Computed values

Calculations on ZnS(001) with a Tb overlayer with r²SCAN with HSE06 band edges (remark: this method failed a lab check: a barrier's change between two contacts on one III–V crystal; this method failed a lab check: a barrier's change between two nitrides or other such compounds on Si or Ge; 4f levels left out) yield an Ec − EF at the interface of 1.40 eV and an EF − Ev at the interface of 1.96 eV. With r²SCAN+rVV10 with HSE06 band edges, we obtain for the VS2/single-layer WSSe (Se side down) contact (remark: this method failed a lab check: a barrier's change between two contacts, against spectra) an Ec − EF at the interface of 1.91 eV and an EF − Ev at the interface of 0.0248 eV. Calculations on ZrSiO4(110) contacted by Ag3Sn(001) with r²SCAN+rVV10 with HSE06 band edges (remark: this method failed a lab check: a barrier's change between two metals on one substrate) yield an Ec − EF at the interface of 1.85 eV and an EF − Ev at the interface of 4.64 eV. Calculations on MgF2(100) contacted by SrSn(010) with r²SCAN+rVV10 with HSE06 band edges (remark: this method failed a lab check: a barrier's change between two metals on one substrate) yield an Ec − EF at the interface of 1.12 eV and an EF − Ev at the interface of 8.51 eV. Calculations on Li2S(111) contacted by Ag3Sn(100) with r²SCAN+rVV10 with HSE06 band edges (remark: this method failed a lab check: a barrier's change between two metals on one substrate) yield an Ec − EF at the interface of 2.48 eV and an EF − Ev at the interface of 1.84 eV. With r²SCAN+rVV10 with HSE06 band edges, we obtain for monolayer α-In2Se3 (tetrahedral In down) on TiS2 (remark: this method failed a lab check: a barrier's change between two contacts, against spectra) an Ec − EF at the interface of 1.32 eV and an EF − Ev at the interface of 0.221 eV. Calculations on P-3m1 Ag2F(10-10) on R-3c InF3(01-12) with r²SCAN+rVV10 with HSE06 band edges (remark: this method failed a lab check: a barrier's change between two metals on one substrate) yield an Ec − EF at the interface of 0.504 eV and an EF − Ev at the interface of 5.93 eV. Calculations on the TaS2/single-layer SnS2 contact with r²SCAN+rVV10 with HSE06 band edges (remark: this method failed a lab check: a barrier's change between two contacts, against spectra) yield an Ec − EF at the interface of 1.09 eV and an EF − Ev at the interface of 1.37 eV.